Formula; Symmetry; System; Functional; Volume [Å³/atom]
MgCd2SeSTe; Cm; +3% biaxial strain in the (001) plane; PET-OMat-S+D3(BJ) (machine-learned potential); 29.0